Q: What does CCSD(T)//ωB97X-D3(BJ) give for gaseous GaMe2(iBu) (name: isobutyldimethylgallium) (remark: not checked against measurements; the ion is at best metastable)?
A: The AEA is -0.05 eV and the VDE (anion) is 0.69 eV.

Q: What does r²SCAN+rVV10 give for the band of the antisymmetric Ge-H stretch of GeH3 bonded to Si (4 modes per cell) at the reacting site after the step Ge2H6(g) → GeH3* + GeH3* (at the two atoms of one dimer (bare Si and bare Si)) on otherwise H-covered Si0.5Ge0.5(001)-2×1 (2.5 nm² cell) (remark: the product may have lower forms)?
A: The harmonic freq. (intensity-weighted avg.) is 2138 1/cm, the band position with Morse anharmonic correction is 2061 1/cm and the ν̃_harm with H replaced by ²H is 1524 1/cm.

Q: What does RPBE//rev-vdW-DF2 give for HCOOH(ads) → CHOH(ads) + O(ads) on Ru(10-15) at a PhEt precoverage of 1.8 nm⁻² (1.69 nm² cell, PhEt: ethylbenzene)?
A: The activation barrier for the back reaction starting from separately adsorbed products is 1.72 eV.

Task: estimate the HSE06 ΔSCF on r²SCAN geometries result for a Zn atom (neighbours O at 1.94, 2.04 and 2.06 Å; H at 1.62 Å; nearest metal In at 3.02 Å; 1.62 Å from the defect) at an O vacancy holding one H (charge -1; as H on metal; the missing O was bonded to 1 In, 1 Ga and 2 Zn; nearest metals Ga at 2.0 Å, Zn at 2.1 Å, Zn at 2.1 Å, In at 2.5 Å and Ga at 3.3 Å) in amorphous mixed oxide of indium, gallium and zinc in the atomic proportions 3:1:2 (remark: not checked against measurements; a learned potential made the glass; it may ionize in a larger cell; metals trap two of the electrons, and in HSE06 such forms are almost never as stable as charge +1; without the cell's charged background, about 0.2 eV higher per unit of positive charge).
Answer: core-electron binding energy shift ΔCEBE of Zn 2p from the Zn mean in the defect-free film 0.10 eV

Q: What does HISS give for a vacant O site complexed with a vacant Zr site (VO–VZr) in ordered Hf$_{0.5}$Zr$_{0.5}$O$_{2}$ [Pc] (at an O site coordinated by 1 Hf and 2 Zr (mean distance 2.11 Å), magnetic moment 1 μB in charge state +1 and 0 μB in charge state 0, metastable configuration in charge state +1)?
A: The generalized coordinate change ΔQ, charge states +1/0 is 3.27 amu^½ Å and the ΔR$_{max}$ between charge states +1 and 0 is 0.18 angstrom.

Q: What does HSE06 ΔSCF on r²SCAN+rVV10 geometries give for an O atom (in C5CrO5; bonded to C; O-C 1.14 Å; one of 2 alike) of the adsorbed product of the step Cr(CO)6 → Cr(CO)5* + CO on hydroxylated m-HfO$_{2}$(-111) with terminal and bridging OH coverages of 2.3 and 2.3 nm⁻² (areal coverage of 0.76 per square nanometer) (remark: not checked against measurements; the product may have lower forms; less sure, as electrons probably drifted into a level that the hole pulls down)?
A: The E$_{B}$(O 1s) − E$_{B}$(O 1s, O bonded to C in Cr(CO)$_{6}$ gas) is -0.96 eV.

Q: What does RPBE//rev-vdW-DF2 give for H$_{2}$O* → OH* + H* on Si-terminated NiSi$_{2}$(111) with 15.6 Si/nm² preadsorbed (cell cross-section 1.15 nm^2) (remark: the surface itself rearranges)?
A: The barrier height from the adsorbed reactant to the transition state is 0.62 eV and the transition-state energy referenced to the vapor-phase reactant is 0.68 eV.

Q: What does r²SCAN+rVV10 give for the band of the O-H stretch of OH bonded to Ga (one mode per cell) at the reacting site before the step O-SnMe3* + H2O → O-SnMe2(OH)* + CH4 (earlier: SnMe4 binds at O-H and loses Me as CH4) on a-InGaZnO$_{4}$ (6.9 OH/nm²) (supercell cross-section 1.2 nm²) (remark: such values missed their lab check in r2SCAN+rVV10; one small patch, and a learned potential made the glass)?
A: The band position (harmonic approximation) is 3814 1/cm, the band position with Morse anharmonic correction is 3628 1/cm and the ν̃_harm with H replaced by ²H is 2777 1/cm.